DFT results

formula  symmetry  case  method  remark  result
loss of one H atom from adsorbed CH$_3$CH(CH$_3$)OH to the Rh(111) surface, leaving CH$_3$C(CH$_3$)OH* and H*, at a CH$_2$CHCH$_2$ precoverage of 3.0 per nm²  -  supercell area of 1.01 nm²  harmonic transition-state theory on rev-vdW-DF2  this method missed its lab check on clean surfaces' barriers; may be too fast, as any rise to the separated fragments isn't counted  log10(k$_1$/s⁻¹), forward step, T = 200 °C 1.6; log10(k$_1$/s⁻¹), forward step, T = 300 °C 3.4; log10(k$_1$/s⁻¹), forward step, T = 400 °C 4.6; log10 of the reactive sticking coefficient at 300 °C, neglecting site blocking by the layer -7.1
amorphous ternary oxide containing gallium and zinc in a mole ratio of 1 to 2  -  O atom (bonded to 1 Ga and 3 Zn at 1.87 to 2.12 Å), defect-free, melt-quenched sample 4  HSE06 on r2SCAN geometries  such values missed their lab check; a learned potential made the glass; the sign means little, as η is near 1  C_Q(¹⁷O) 5.46 MHz
splitting of surface-bound MoI$_4$ into adsorbed MoI$_3$ and one iodine adatom on the silicon-terminated (112) face of tetragonal MoSi$_2$ precovered with 19.4 molybdenum atoms per square nanometer  -  supercell area of 1.24 nm²  harmonic transition-state theory on r2SCAN+rVV10//rev-vdW-DF2  the same calculation in rev-vdW-DF2 missed its lab check on clean surfaces' barriers; the surface itself rearranges; the layer rearranges into a lower form than its reference; an adsorbed state may be short-lived; it may split as it lands; the barrier may be too high, as the path starts above the reactants' lowest state; only an estimate, as no saddle converged; may be too fast, as any rise to the separated fragments isn't counted; further bonds break past the saddle  log10(k$_1$/s⁻¹), forward step, T = 200 °C 8.4; log10(k$_1$/s⁻¹), forward step, T = 300 °C 9.2; log10(k$_1$/s⁻¹), forward step, T = 400 °C 9.7
amorphous In-Zn oxide (In:Zn = 1:2)  -  O atom (bonded to 1 In and 3 Zn; 3.35 Å from the defect) at interstitial H (charge +1; as a hydroxyl; nearest metals Zn at 2.4 Å, Zn at 2.4 Å, Zn at 2.5 Å, Zn at 2.6 Å and In at 2.8 Å)  LAK on r2SCAN geometries  such values missed their lab check; a learned potential made the glass; the sign means little, as η is near 1  C_Q(¹⁷O) -2.02 MHz
B diffusion along the Σ17 (530)[001] symmetric tilt grain boundary in bcc W  -  -  DFT-r2SCAN  this method missed its lab check  solute segregation energy from the preferred site in bulk tungsten (negative for binding) -3.97 eV
Ti$_2$CN  I4$_1$/amd  zirconium-for-titanium substitution, atomically ordered alloy  DFT-r2SCAN  -  Bader charge on Zr 2.05 e; μ(Zr) 0 μB; defect relaxation volume 6.2 Å3; d$_{min}$(Zr-N) 2.20 Å; d$_{min}$(Zr-C) 2.21 Å
a (001) superlattice of perovskite SrTiO3 and SrZrO3  -  3 and 1 cation planes in turn, stress-free, space group Pc, pseudocubic axes a ≤ b, single domain at 0 K and fixed strain  DFT (LDA)  the same calculation in r2SCAN+rVV10 missed its lab check; the cell is polar, so this may be a frozen ferroelectric's response; its symmetry isn't settled; omits the quantum motion that keeps real SrTiO3 non-polar  effective dielectric permittivity across the layers for a field swing of ±1 MV/cm 102; polarization induced by 1 MV/cm normal to the layers, in the stiffer sense 8.05 μC cm⁻²; dielectric energy density at 1 MV/cm normal to the layers, stiffer field direction 3.92 J/cm³; ΔP at 1 MV/cm normal to the layers, softer sense 9.89 μC cm⁻²; dielectric energy density at 1 MV/cm normal to the layers, softer field direction 3.20 J/cm³
In-Ga-Zn oxide (amorphous, 4:2:3 metal atomic ratio)  -  O atom (bonded to 3 In; 3.11 Å from the defect) at an O vacancy with one H 2.8 Å away (charge -1; as H on metal; the missing O was bonded to 3 In; the metals nearest to the vacant site are In at 1.9 Å, In at 2.0 Å, In at 2.5 Å, In at 3.1 Å and In at 3.2 Å)  HSE06 on r2SCAN geometries  such values missed their lab check; a learned potential made the glass; metals trap two of the electrons, and in HSE06 such forms are almost never as stable as charge +1  C_Q(¹⁷O) 5.76 MHz
α-Al$_2$O$_3$  R$\bar{3}$c  pair made of a magnesium-for-aluminum substitution and a lanthanum-for-aluminum substitution, charge 0, spin 1/2, about C1 symmetry, nucleus: O with 4 Al at 1.86 to 1.99 Å, 2.74 Å from the atom with the most spin  PBEsol on HSE06 geometries  -  a$_{iso}$(¹⁷O) -2.75 MHz; anisotropic ¹⁷O hyperfine coupling constant b (A∥ = a + 2b) -4.63 MHz; ¹⁷O quadrupolar coupling constant C$_Q$ 2.11 MHz; site spin magnetisation (Voronoi-cell integration) 0.027 electrons
β-ZrF$_4$(100) slab with one ZrF$_4$ unit added  -  reaction Zr(OH)3* + F* → ZrF(OH)3(g) at the added Zr atom (originally bonded to 6 F), 1.54 nm² supercell  r2SCAN+rVV10  not checked against measurements  energy required for desorption of the etch product 3.05 eV
MFM capacitor at 0 V (ferroelectric: tetragonal P4mm KNbO$_3$ (001), both electrodes: Ag (001))  -  17 cation planes thick, ending in NbO2, fcc Ag strained to fit the film, started as one domain, polarity named as it started, planes counted from the interface that the polarization points away from  r2SCAN+rVV10  not checked against measurements; the film split into two opposed domains, so its polarization and field are only means  average cation Bader charge in cation layer 1 2.68 e; average cation Bader charge in cation layer 2 0.83 e; average cation Bader charge in cation layer 3 2.80 e; average cation Bader charge in cation layer 4 0.83 e; average cation Bader charge in cation layer 5 2.82 e; average cation Bader charge in cation layer 6 0.83 e
anatase TiO2  I41/amd  Co on Ti's site, charge +2, spin 3/2, about C1 symmetry, nucleus: Ti with 6 O at 1.86 to 2.32 Å, 3.13 Å from the atom with the most spin  DD-PBE0 on HSE06 geometries  hardly checked against measurements for such a metal; a lower, rearranged state exists  isotropic part of the ⁴⁷Ti hyperfine tensor 0.97 MHz; ⁴⁷Ti anisotropic hyperfine coupling b (A∥ = a + 2b) -0.08 MHz
AlN  -  pair made of a nitrogen monovacancy and a gallium-for-aluminum substitution, spin magnetic moments of 0 and 1 μB in charge states -1 and -2, respectively, metastable in charge state -1  DD-r2SCAN  a lower electronic state was found; such values missed their lab check  ΔE$_{rel}$ at q = -1, initial geometry q = -2 0.84 eV; Huang–Rhys factor for lattice relaxation after the charge-state change -2 → -1, evaluated in charge state -1 23; 1D effective phonon energy ħΩ, charge -1, -1/-2 CCD 30 meV; ΔE$_{rel}$ at q = -2, initial geometry q = -1 1.01 eV; Huang–Rhys factor for lattice relaxation after the charge-state change -1 → -2, evaluated in charge state -2 25; 1D effective phonon energy ħΩ, charge -2, -1/-2 CCD 35 meV
BN  F$\bar{4}$3m  pair made of hydrogen in an interstitial position and a carbon-for-nitrogen substitution, charge -1, spin 1/2, about Cs symmetry, nucleus: B with 1 H at 1.39 Å, 2 N at 1.51 Å and 1 C at 1.52 Å, with the most spin  DFT-HSE06  this charge is never the stable one; in a test radical the isotropic part was over 25% off the all-electron value  ¹¹B isotropic HFCC 59.7 MHz; dipolar hyperfine coupling T of ¹¹B (A∥ = a$_{iso}$ + 2T) 36.9 MHz
CH$_3$OH(ads) → CH$_3$O(ads) + H(ads) on Ru(0001) at an O precoverage of 11.8 nm⁻²  -  supercell area of 1.02 nm²  rev-vdW-DF2  -  TS O···H distance (bond cleavage) 1.54 Å; transition-state imaginary-mode wavenumber with immobile slab atoms, sign dropped 910 cm-1; Bader charge on the adsorbate in the transition state (net) -0.25 e; E$_{ZPE}$(TS) − E$_{ZPE}$(IS) -0.23 eV
sublimation 1/2 Mg2(C9H20NSi)4(s) → MgC18H40N2Si2(g) (C9H20NSi has SMILES C[Si](C)(C)[N-]C1CCCCC1)  -  1 formula unit per primitive cell of the P$\bar{1}$ molecular crystal  PBE0-D4//rev-vdW-DF2  the same calculation in rev-vdW-DF2 missed its lab check on differences between like compounds  E$_{sub}$ (no ZPE or thermal corrections) 193.2 kJ/mol; latent heat of sublimation at 298 K 187.0 kJ/mol